{"compound": "Sb₂SeTe₂", "space_group": "P1", "system": "neutral oxygen interstitial, 30-atom cell, chemical potentials of the pure elements", "method": "PBE+D3", "remark": "doubtful: it includes the strain energy of another functional's geometry", "defect formation enthalpy ΔHf [eV]": -0.44}
{"compound": "Hg₃Zn₂SeTe₄", "space_group": "Cm", "system": "neutral zinc-site vacancy (next to 3 Se and 1 Te), 30-atom cell, chemical potentials of the pure elements", "method": "PET-MAD-S 1.6 (machine-learned potential)", "defect formation enthalpy ΔHf [eV]": 1.86}
{"compound": "WC-type niobium(III) nitride", "system": "neutral boron interstitial, 36-atom supercell, N-rich conditions", "method": "rev-vdW-DF2", "remark": "doubtful: it includes the strain energy of another functional's geometry", "defect formation enthalpy ΔHf [eV]": 4.78}
{"compound": "TiVO₃ (titanium vanadium oxide)", "space_group": "R3̄", "system": "neutral vanadium-site vacancy, 40-atom cell, chemical potentials of the pure elements", "method": "DFT (PBE)", "remark": "not the ground state; doubtful", "defect formation enthalpy ΔHf [eV]": 0.70}
{"compound": "Al2SiO5", "space_group": "Pnnm", "system": "neutral O vacancy (site 2 of 4), 32-atom cell, from the pure elements", "method": "DFT (PBEsol)", "defect formation enthalpy ΔHf [eV]": 5.78}
{"compound": "Zr₃CN", "space_group": "R3c", "system": "neutral nitrogen-site vacancy, 30-atom cell, chemical potentials of the pure elements", "method": "DFT (PBE)", "remark": "doubtful: it includes the strain energy of another functional's geometry", "defect formation enthalpy ΔHf [eV]": 3.95}
{"compound": "MoNbS₄ (molybdenum niobium sulfide)", "space_group": "P6̄m2", "system": "neutral niobium-site vacancy, (0001) biaxial strain ε = -1.2%, 24-atom cell, relative to the pure elements", "method": "PBE+D3(BJ)", "defect formation enthalpy ΔHf [eV]": 5.58}
{"compound": "TaWS₄ (tantalum tungsten sulfide)", "space_group": "P6̄m2", "system": "neutral sulfur-site vacancy (next to 3 Ta), 24-atom cell, chemical potentials of the pure elements", "method": "PET-MAD-S 1.6 (machine-learned potential)", "remark": "doubtful: it includes the strain energy of another functional's geometry", "defect formation enthalpy ΔHf [eV]": 3.30}
{"compound": "YScSi₂O₇", "space_group": "C2", "system": "neutral oxygen self-interstitial, 33-atom cell, chemical potentials of the pure elements", "method": "DFT (r2SCAN)", "defect formation enthalpy ΔHf [eV]": 1.76}
{"compound": "RuPd2NiGe2", "space_group": "P-4m2", "system": "neutral Ge vacancy, 24-atom cell, from the pure elements", "method": "DFT (PBE)", "remark": "doubtful: it includes the strain energy of another functional's geometry", "defect formation enthalpy ΔHf [eV]": 2.01}
{"compound": "Cd2Sb2O7", "space_group": "Fd-3m", "system": "neutral Sb vacancy, 44-atom cell, from the pure elements", "method": "DFT (PBEsol)", "defect formation enthalpy ΔHf [eV]": 12.91}
{"compound": "CdHg2Te3", "space_group": "P3m1", "system": "neutral Cd vacancy, 24-atom cell, from the pure elements", "method": "revPBE", "remark": "doubtful: it includes the strain energy of another functional's geometry", "defect formation enthalpy ΔHf [eV]": 1.82}
{"compound": "intermetallic MnFe₃", "space_group": "P6̄m2", "system": "neutral iron-site vacancy (next to 12 Fe), 36-atom supercell, Mn-rich conditions", "method": "DFT (PBE)", "defect formation enthalpy ΔHf [eV]": 2.34}
{"compound": "Cu₂InAlO₄ (copper indium aluminum oxide)", "space_group": "R3̄m", "system": "neutral copper-site vacancy, 32-atom cell, chemical potentials of the pure elements", "method": "DFT (PBEsol)", "defect formation enthalpy ΔHf [eV]": 1.22}
{"compound": "Ge₇Si₃", "space_group": "R3m", "system": "neutral silicon-site vacancy (site 2 of 3), 30-atom supercell, Si-rich conditions", "method": "DFT (PBEsol)", "remark": "doubtful", "defect formation enthalpy ΔHf [eV]": 2.57}
{"compound": "MoSTe", "space_group": "Cm", "system": "neutral S vacancy (site 2 of 3), 27-atom cell, from the pure elements", "method": "rVV10", "defect formation enthalpy ΔHf [eV]": 2.99}